Computed values

ordered Ta$_{0.5}$Nb$_{0.5}$N (space group #44), S$_{N}$ center (next to 4 Nb and 2 Ta), 1 in 16 by r2SCAN => lattice parameter a 2.971 Å, lattice constant b 11.62 Å, length of lattice vector c 5.145 Å, ⟨d$_{NN}$⟩ (dopant site, 6-fold coordination) 2.336 Å, relative change in volume per atom 2.665 %